| crystal | space group | theory | result | experiment |
|---|---|---|---|---|
| HgCd2SeTe2 | #44 | Stillinger-Weber (force field) | GH 19.95 GPa; isotropic Young's modulus in the Voigt–Reuss–Hill (VRH) scheme 52.22 GPa; ν_VRH 0.309; speed of sound (longitudinal, polycrystalline) 3.305 km/s; shear sound speed (polycrystalline) 1.738 km/s; Debye temperature derived from elastic moduli 182.6 K | - |
| pyrite-type zinc diselenide | - | DFT-LDA | GH 32.98 GPa; isotropic Young's modulus in the Voigt–Reuss–Hill (VRH) scheme 86.28 GPa; elastic constant C11 105.7 GPa; elastic constant C12 59.60 GPa; elastic constant C44 41.95 GPa | - |
| NaLi2F3 | #10 | PET-MAD-S 1.6 (machine-learned potential) | GH 39.50 GPa; isotropic Young's modulus in the Voigt–Reuss–Hill (VRH) scheme 98.07 GPa | - |
| ZrSi2O6 | #15 | rigid-ion Morse (force field) | GH 70.63 GPa; isotropic Young's modulus in the Voigt–Reuss–Hill (VRH) scheme 178.9 GPa; ν_VRH 0.266; speed of sound (longitudinal, polycrystalline) 7.892 km/s; shear sound speed (polycrystalline) 4.455 km/s; Debye temperature derived from elastic moduli 633.7 K | - |
| Hg2ZnTe3 | #44 | PET-OMAD-S+D3(BJ) (machine-learned potential) | GH 13.39 GPa; isotropic Young's modulus in the Voigt–Reuss–Hill (VRH) scheme 36.78 GPa; ν_VRH 0.373; speed of sound (longitudinal, polycrystalline) 2.954 km/s; shear sound speed (polycrystalline) 1.329 km/s; Debye temperature derived from elastic moduli 142.1 K | - |
| BaNbAg2Sb4 | #99 | PET-OMAD-S (machine-learned potential) | GH 13.14 GPa; isotropic Young's modulus in the Voigt–Reuss–Hill (VRH) scheme 36.71 GPa; elastic constant C11 74.57 GPa; elastic constant C12 71.09 GPa; elastic constant C13 44.60 GPa; elastic constant C33 71.69 GPa | - |
| Li2GaAlO4 | C2/m | PET-OMat-S (machine-learned potential) | GH 79.66 GPa; isotropic Young's modulus in the Voigt–Reuss–Hill (VRH) scheme 200.0 GPa; ν_VRH 0.255; speed of sound (longitudinal, polycrystalline) 7.636 km/s; shear sound speed (polycrystalline) 4.378 km/s; Debye temperature derived from elastic moduli 703.5 K | - |
| ScSb3Se3Te3 | #160 | PET-OMat-S+D3(BJ) (machine-learned potential) | GH 21.64 GPa; isotropic Young's modulus in the Voigt–Reuss–Hill (VRH) scheme 54.85 GPa | - |
| AgBr | F-43m | PBE+D3(BJ) | GH 1.82 GPa; isotropic Young's modulus in the Voigt–Reuss–Hill (VRH) scheme 5.35 GPa; elastic constant C11 32.83 GPa; elastic constant C12 31.50 GPa; elastic constant C44 3.46 GPa | AgBr (Fm-3m): shear modulus 8.8 GPa, Young's modulus 25.3 GPa |
| Pd2Ni2GeSi | #187 | MACE-MPA-0 (machine-learned potential) | GH 44.43 GPa; isotropic Young's modulus in the Voigt–Reuss–Hill (VRH) scheme 122.5 GPa; elastic constant C11 251.7 GPa; elastic constant C12 176.5 GPa; elastic constant C13 120.7 GPa; elastic constant C33 204.8 GPa | - |
| Ga5AlN6 | #146 | GFN1-xTB (tight binding) | GH 52.00 GPa; isotropic Young's modulus in the Voigt–Reuss–Hill (VRH) scheme 132.5 GPa; elastic constant C11 174.4 GPa; elastic constant C12 64.80 GPa; elastic constant C13 50.40 GPa; elastic constant C33 199.2 GPa | - |
| Fe6CoNi | #38 | EAM (force field) | GH 68.88 GPa; isotropic Young's modulus in the Voigt–Reuss–Hill (VRH) scheme 181.8 GPa; ν_VRH 0.320; speed of sound (longitudinal, polycrystalline) 5.668 km/s; shear sound speed (polycrystalline) 2.917 km/s; Debye temperature derived from elastic moduli 429.5 K | - |